Calculations on O vacancy decorated with 2 H atoms near the amorphous HfO2/amorphous InGa3Zn2O8 interface (in the amorphous InGa3Zn2O8, 2.5 Å away from interface 1) with HSE (remark: one site in one model; includes a wider rearrangement of the stack; a lower structure may be missing; the passivant doesn't stay bonded at the defect; not checked against measurements) yield an E_bind(2 H) referenced to free atoms, positive for binding, at EF = EV of a-InGa3Zn2O8 of 11.46 eV and a total binding energy with respect to 2 isolated H atoms (positive = stable), Fermi level at the middle of the a-InGa3Zn2O8 band gap of 8.60 eV.
With ωB97M-V//r2SCAN+rVV10, we obtain for adsorbed HCl on fluorinated bixbyite-phase In2O3(111) with a bridging F density of 3.4 nm⁻² (coverage 0.56 per nm², reacted: split into Cl (on In) and H (on O), 1 Cl-H bond opened) (remark: not checked against measurements; other products may be lower) an E_ads for reactive adsorption from the gas phase (negative if exothermic) of -1.77 eV.
With RPBE on rescaled r2SCAN geometries, we obtain for an isolated [100] wire in vacuum, 1.66 nm in diameter, of nickel disilicide (NiSi2) in Fm-3m (longitudinal transport at 300 K, one 90-atom Ni30Si60 unit per period) (remark: not checked against measurements; the k-mesh may miscount a channel) a ballistic conductance of 9.83 G₀, a ballistic electrical conductance divided by cross-section area of 0.339 ×10¹⁵ S/m², a (G_bal/A)/(G_bal/A)_bulk of 0.596 and a σ/σ_bulk in the constant relaxation time approximation with τ = τ_bulk of 0.246.
Calculations on the gas-phase dissociative electron attachment e⁻ + GaH(NMe2) → GaH + NMe2⁻ with CCSD(T)//ωB97X-D3(BJ) (remark: not checked against measurements) yield a reaction threshold energy from thermochemistry at 0 K of 1.18 eV.